Computed values

Calculations on H_i at the 30° Ga-core Shockley partial in gallium monoarsenide (GaAs) in F-43m (Burgers vector 1/6⟨112⟩, line along ⟨110⟩, glide plane (111), core structure: glide set, with its core atoms paired along the line, one defect per 16.0 Å of line) with r²SCAN (remark: not checked against measurements) yield a (+1/-1) transition level above the bulk valence band maximum for the defect in bulk material of 0.70 eV. With r²SCAN, we obtain for interstitial Cr at the perfect screw dislocation in elemental silicon (Si) in Fd-3m (Burgers vector 1/2⟨110⟩, line along ⟨110⟩, core structure: glide set, reconstructed with a double period, one defect per 15.4 Å of line) (remark: not checked against measurements) a +1/0 charge-state transition energy at the dislocation core, referenced to the bulk valence band edge of 0.38 eV and a (+1/0) transition level above the bulk valence band maximum for the defect in bulk material of 0.71 eV.